Relaxed structures from a DFT study of these cases:
- a layer of atomic O on the Pd(111) surface; 15.1 O atoms/nm²
- subsurface interstitial O under the Pd(111) surface
- inward diffusion of O at the Pd(111) surface
- outward diffusion of O at the Pd(111) surface
- the transition state for diffusion of O into the Pd(111) surface

They can include metastable forms, forms that only their symmetry keeps from distorting, and reference structures, such as a clean host or a free molecule. Many lattices were held, and may come from another functional. Learned potentials proposed many of the starting structures, and made any amorphous part.

A slab (9 O and 54 Pd atoms), relaxed in rev-vdW-DF2 with the first 18 atoms held:
63
Lattice="8.2915 0 0 -4.1457 7.1806 0 0 0 24.8" pbc="T T F"
Pd 0 1.596 5.5
Pd 2.764 1.596 5.5
Pd 5.528 1.596 5.5
Pd -1.382 3.989 5.5
Pd 1.382 3.989 5.5
Pd 4.146 3.989 5.5
Pd -2.764 6.383 5.5
Pd 0 6.383 5.5
Pd 2.764 6.383 5.5
Pd 1.382 0.798 7.757
Pd 4.146 0.798 7.757
Pd 6.91 0.798 7.757
Pd 0 3.191 7.757
Pd 2.764 3.191 7.757
Pd 5.528 3.191 7.757
Pd -1.382 5.585 7.757
Pd 1.382 5.585 7.757
Pd 4.146 5.585 7.757
Pd 0.002 0.003 10.013
Pd 2.765 0.002 10.009
Pd 5.529 0.002 9.997
Pd -1.378 2.397 10.007
Pd 1.381 2.395 10
Pd 4.147 2.396 9.998
Pd -2.76 4.792 10.011
Pd -0.003 4.791 9.999
Pd 2.765 4.792 10.001
Pd 1.375 4.003 12.249
Pd 0.003 1.616 12.281
Pd 2.768 1.611 12.256
Pd 5.533 1.596 12.259
Pd -1.379 3.994 12.279
Pd 4.158 3.995 12.254
Pd -2.758 6.409 12.274
Pd 0.001 6.388 12.263
Pd 2.773 6.392 12.268
Pd 4.132 0.796 14.509
Pd 6.915 0.812 14.539
Pd 2.795 3.229 14.495
Pd 5.536 3.175 14.531
Pd -1.389 5.598 14.549
Pd 4.167 5.596 14.539
Pd 1.389 5.656 14.546
Pd 1.372 0.85 14.585
Pd -0.028 3.244 14.608
O 1.475 4.002 15.821
Pd 4.013 2.398 16.671
Pd 5.52 4.715 16.712
Pd 1.328 7.087 16.739
Pd -1.347 2.364 16.812
Pd -1.346 7.045 16.802
Pd 4.018 6.998 16.804
Pd 1.237 2.408 17.117
O 5.415 1.561 17.812
O -2.79 6.278 17.943
O 2.81 1.471 17.961
O 4.157 3.91 18.004
O -0.16 1.337 18.066
O -1.524 3.902 18.113
Pd 2.745 5.119 18.249
Pd -0.109 5.129 18.3
O 1.331 6.387 18.659
O 1.306 3.773 18.752

A slab (9 O and 54 Pd atoms), relaxed in rev-vdW-DF2 with the first 18 atoms held:
63
Lattice="8.2915 0 0 -4.1457 7.1806 0 0 0 24.8" pbc="T T F"
Pd 0 1.596 5.5
Pd 2.764 1.596 5.5
Pd 5.528 1.596 5.5
Pd -1.382 3.989 5.5
Pd 1.382 3.989 5.5
Pd 4.146 3.989 5.5
Pd -2.764 6.383 5.5
Pd 0 6.383 5.5
Pd 2.764 6.383 5.5
Pd 1.382 0.798 7.757
Pd 4.146 0.798 7.757
Pd 6.91 0.798 7.757
Pd 0 3.191 7.757
Pd 2.764 3.191 7.757
Pd 5.528 3.191 7.757
Pd -1.382 5.585 7.757
Pd 1.382 5.585 7.757
Pd 4.146 5.585 7.757
Pd 0 0.003 10.007
Pd -1.381 2.396 9.999
Pd 1.382 2.398 10.013
Pd 4.143 2.388 9.996
Pd -2.759 4.784 10
Pd 0.006 4.787 10.01
Pd 2.763 4.787 10.006
Pd -1.378 7.179 10
Pd 1.385 7.179 10.004
Pd 4.154 3.985 12.245
Pd -2.75 6.387 12.246
Pd 0.003 1.607 12.275
Pd 2.778 1.597 12.266
Pd 5.533 1.597 12.255
Pd -1.36 3.991 12.27
Pd 1.386 3.987 12.303
Pd 0.014 6.382 12.275
Pd 2.771 6.386 12.27
Pd 1.387 0.845 14.512
Pd 4.175 0.777 14.547
Pd 6.892 0.828 14.535
Pd 2.784 3.188 14.544
Pd 5.556 3.198 14.505
Pd -1.349 5.576 14.533
Pd 4.177 5.57 14.488
Pd 0.019 3.231 14.632
Pd 1.376 5.576 14.571
Pd 4.022 7.108 16.63
Pd 4.184 2.379 16.704
Pd 2.686 4.756 16.724
Pd -1.466 7.174 16.658
Pd -1.355 2.472 16.834
Pd -2.686 4.777 16.752
Pd 1.361 7.065 16.896
Pd 1.289 2.582 17.05
O 2.777 1.608 17.843
O -2.882 6.39 17.846
O -0.128 1.388 17.91
O 4.098 3.981 17.866
O 5.511 1.574 17.953
O -0.237 6.631 18.13
O -1.468 3.987 18.205
O 2.095 5.787 18.341
Pd 0.28 4.84 18.435
O 1.144 3.268 18.909

A slab (9 O and 54 Pd atoms), relaxed in rev-vdW-DF2 with the first 18 atoms held:
63
Lattice="8.2915 0 0 -4.1457 7.1806 0 0 0 24.8" pbc="T T F"
Pd 0 1.596 5.5
Pd 2.764 1.596 5.5
Pd 5.528 1.596 5.5
Pd -1.382 3.989 5.5
Pd 1.382 3.989 5.5
Pd 4.146 3.989 5.5
Pd -2.764 6.383 5.5
Pd 0 6.383 5.5
Pd 2.764 6.383 5.5
Pd 1.382 0.798 7.757
Pd 4.146 0.798 7.757
Pd 6.91 0.798 7.757
Pd 0 3.191 7.757
Pd 2.764 3.191 7.757
Pd 5.528 3.191 7.757
Pd -1.382 5.585 7.757
Pd 1.382 5.585 7.757
Pd 4.146 5.585 7.757
Pd -0.001 0 10.006
Pd 2.763 0 10.006
Pd 5.527 0 10.005
Pd -1.383 2.394 10.005
Pd 1.381 2.394 10.005
Pd 4.145 2.394 10.005
Pd -2.765 4.788 10.006
Pd -0.001 4.787 10.005
Pd 2.763 4.788 10.005
Pd -0.001 1.596 12.269
Pd 2.762 1.596 12.268
Pd 5.526 1.596 12.268
Pd -1.383 3.99 12.268
Pd 1.381 3.99 12.267
Pd 4.145 3.99 12.269
Pd -2.765 6.384 12.271
Pd -0.001 6.383 12.268
Pd 2.763 6.384 12.269
Pd 1.381 0.8 14.541
Pd 4.145 0.799 14.538
Pd 6.908 0.799 14.539
Pd -0.001 3.194 14.539
Pd 2.762 3.193 14.538
Pd 5.526 3.192 14.538
Pd -1.382 5.586 14.54
Pd 1.38 5.585 14.538
Pd 4.143 5.586 14.541
Pd -0.002 0.002 16.755
Pd 2.763 0.001 16.757
Pd 5.526 0 16.756
Pd -1.382 2.397 16.755
Pd 1.38 2.397 16.761
Pd 4.143 2.395 16.754
Pd -2.765 4.788 16.755
Pd 0 4.789 16.764
Pd 2.76 4.788 16.76
O -0.003 1.596 17.957
O 2.764 1.596 17.957
O 5.526 1.598 17.952
O -1.385 3.99 17.959
O 1.382 3.991 17.964
O 4.146 3.989 17.955
O -2.766 6.383 17.954
O -0.002 6.387 17.96
O 2.763 6.386 17.956
